{"formula": "amorphous In-Ga-Zn oxide (In:Ga:Zn = 2:3:1)", "case": "In atom (bonded to 5 O; to 6 O without the defect; 2.60 Å from the defect) at an O vacancy holding one H (charge -1; as H on metal; the missing O was bonded to 2 In, 1 Ga and 1 Zn; nearest metals In at 1.5 Å, In at 1.8 Å, In at 2.6 Å, In at 2.8 Å and Ga at 3.4 Å)", "xc": "r2SCAN", "remark": "not checked against measurements; a learned potential made the glass; metals trap two of the electrons, and in HSE06 such forms are almost never as stable as charge +1; without the cell's charged background, about 0.2 eV higher per unit of positive charge; with the core hole its sign may differ", "initial-state In 1s core-level binding energy shift relative to the In average in the defect-free film [eV]": 0.12, "In 1s BE shift (initial state only, same atom, defective minus pristine) [eV]": 0.38}
{"formula": "substitutional O impurity at a lattice site 1.2 Å beneath the (110) surface of Cu", "case": "O moves off-site on relaxation", "xc": "RPBE on rescaled rev-vdW-DF2 geometries", "remark": "the same calculation in rev-vdW-DF2 missed its lab check on pure metals; metastable, as a structure with a displaced host atom lies lower", "O_Cu defect formation energy with chemical potentials from gas-phase H2O minus H2 for O and the elemental solid for Cu [eV]": 1.39, "E_segr from a like site at 3.7 Å depth to this site (negative if exothermic) [eV]": -1.49}
{"formula": "Co", "sg": "P6_3/mmc", "case": "cleavage fracture on a (0001) plane decorated with Cd_Co substitutional defects, Cd coverage 4.78 atoms nm⁻² or 1 per 4 primitive 1×1 cells, no net cell charge, cleavage through a 1.98 Å interlayer gap", "xc": "r2SCAN on rescaled PBEsol geometries", "remark": "not checked against measurements", "ideal work of separation to form two relaxed surfaces [J/m²]": 2.78}
{"formula": "Si(111), with one H on each top Si atom", "case": "ordered monolayer of the alkene C6H12 (Si-H* + R-CH=CH2 → Si-CH2CH2R*, R = butyl), 3.91 molecules per nm², 2 per cell", "xc": "rev-vdW-DF2", "remark": "this kind of calculation missed its lab check; such changes were mostly too negative", "vacuum level shift ΔE_vac on coating, excluding band bending [eV]": -0.73}
{"formula": "amorphous In-Ga-Zn oxide (In:Ga:Zn = 2:2:1)", "case": "Zn atom (bonded to 4 O at 1.95 to 2.08 Å), defect-free, quenched sample 1", "xc": "r2SCAN with semicore states", "remark": "such values missed their lab check; a learned potential made the glass", "electric quadrupole interaction constant C_Q(⁶⁷Zn) [MHz]": 29.2}
{"formula": "the gas-phase dissociative ionization e⁻ + Sb(OMe)3 → Sb(OMe)2⁺ + OCH3 + 2 e⁻", "xc": "B2GP-PLYP-D3(BJ)//ωB97X-D3(BJ)", "remark": "not checked against measurements", "thermodynamic threshold energy at 0 K [eV]": 10.15}
{"formula": "bare monoclinic HfO2(-111) slab", "case": "one impact of a neutral 25 eV Cl atom, incident along the normal, aimed at a point 0.1 Å from the highest Hf atom, on a line that passes 1.69 Å from O at the top and 0.10 Å from Hf 0.9 Å below the top, slab at 0 K, at the moment of the greatest force on the projectile", "xc": "r2SCAN+rVV10 on r2SCAN geometries", "remark": "not checked against measurements; one trajectory, not a mean", "potential energy change ΔE_pot from the resting slab and far-off projectile [eV]": 20.46}
{"formula": "ligand redistribution Ga(CH3)3(g) + Al(CH3)2Cl(g) → Ga(CH3)2Cl(g) + Al(CH3)3(g)", "xc": "ωB97M-V//ωB97X-D3(BJ)", "remark": "not checked against measurements", "molar reaction enthalpy Δ_rH at T = 298 K [kJ/mol]": 22.5, "reaction Gibbs energy Δ_rG at 100 °C and 1 bar [kJ/mol]": 23.5, "reaction Gibbs energy Δ_rG at 200 °C and 1 bar [kJ/mol]": 23.7, "reaction Gibbs energy Δ_rG at 300 °C and 1 bar [kJ/mol]": 23.9, "reaction Gibbs energy Δ_rG at 400 °C and 1 bar [kJ/mol]": 24.0}
{"formula": "Cl⁻ formation from gaseous MoHCl3 by electron-induced ion-pair dissociation, leaving MoHCl2⁺", "xc": "B2GP-PLYP-D3(BJ)//ωB97X-D3(BJ)", "remark": "not checked against measurements", "thermodynamic threshold energy at 0 K [eV]": 9.12}
{"formula": "vacancy left by removing one Al atom from the Al-terminated (001) surface of Os2Al3-type Ru2Al3", "case": "most stable bulk-truncated termination", "xc": "RPBE", "remark": "the same calculation in r2SCAN missed its lab check on pure metals' adatoms; uses lower magnetic states in which it wasn't relaxed", "hopping barrier [eV]": 1.33, "activation energy for diffusion (formation + migration), stoichiometric crystal at 300 °C [eV]": 2.87}
{"formula": "antipolar Pbca phase of ZrO2 with 6.25% Ce substitution on the cation sublattice", "case": "in-plane cell vectors of the polar phase's (001) plane scaled by -1% biaxial strain, own orientation of lowest energy, one special quasi-random Zr30Ce2O64 cell", "xc": "PBEsol", "remark": "not checked against measurements", "pseudocubic short-axis length [angstrom]": 5.026, "intermediate pseudocubic lattice constant [angstrom]": 5.123, "longest pseudocubic lattice parameter [angstrom]": 5.221}
{"formula": "gaseous GaMe(NH2)2", "xc": "PBE0-D3(BJ)", "remark": "a structure keeps a stray imaginary mode", "d(Ga-C), centre to ligand [angstrom]": 1.943, "d(Ga-N), centre to ligand [angstrom]": 1.811, "intrinsic atomic orbital charge on the central Ga [e]": 1.00, "QTAIM charge on the central Ga [e]": 1.56}